{"formula": "BiPd2Te2", "sg": "P63/mmc", "xc": "r²SCAN", "total magnetic moment per atom [Bohr magnetons per atom]": 0.00}
{"formula": "Dy3Cu2Ga3(010) surface", "sg": "Cmcm", "xc": "RPBE", "remark": "on (010), C next to Dy, H to Cu and Dy", "RPBE energy barrier for dissociative chemisorption of CH4(g) [eV]": 1.217, "transition-state energy ETS for dissociative adsorption of CH4 with the RPBE functional [eV]": 1.22, "RPBE energy of CH4 fragments coadsorbed on neighboring sites [eV]": 0.70}
{"formula": "La2MnVO6", "sg": "P21/c", "xc": "r²SCAN", "maximum local moment m_max [μ_B]": 3.93, "saturation magnetization [T]": 0.57, "magnetic energy difference ΔE = E_other − EFM (lowest-energy other order) [meV per magnetic atom]": 1}
{"formula": "AlSiCN", "sg": "Pmc21", "xc": "HSE", "calculated direct band gap [eV]": 3.14}
{"formula": "YPd5Ga2(114) surface", "sg": "I4/mmm", "xc": "r²SCAN", "surface energy γ [J m-2]": 1.38}
{"formula": "Ba3ZnO4", "sg": "Pnma", "xc": "r²SCAN", "mean atomic volume [Å3/atom]": 19.7}
{"formula": "Ba7In2Se6F8", "sg": "C2/m", "xc": "r²SCAN", "rigidity modulus [GPa]": 20, "modulus of elasticity in tension [GPa]": 52}
{"formula": "PrCu4Ga8", "sg": "I4/mmm", "case": "interstitial H", "xc": "r²SCAN", "remark": "4f moments left out", "binding energy of a single interstitial H atom [eV]": -0.92, "ΔV on adding one H atom [Å^3]": 7.5, "total magnetic moment of the cell with one extra H atom relative to the pristine cell [μ_B]": 0.00}
{"formula": "Bi2Ge2O7", "sg": "C2/m", "xc": "DD-RSH-CAM with spin-orbit coupling", "calculated energy band gap [eV]": 3.71}
{"formula": "Pr2N", "sg": "R-3m", "case": "neutral N vacancy", "xc": "r2SCAN+rVV10", "remark": "4f moments left out", "net moment change per monovacancy (ΔM_vac) [μ_B]": -1.2}
{"formula": "Heusler LiRhGa2", "xc": "r2SCAN+rVV10", "bulk modulus B [GPa]": 131}
{"formula": "Sc5BSe4", "sg": "I4/m", "xc": "r²SCAN", "elongation ratio of the Wulff shape": 1, "flatness of the equilibrium crystal shape": 1.107, "percentage of total facet area from the dominant form in the equilibrium morphology [%]": 38, "average surface energy of the equilibrium crystal shape [J m-2]": 0.68, "formation energy of a 5 nm nanoparticle [eV atom⁻¹]": -1.512, "particle sphericity from the Wulff construction": 0.85}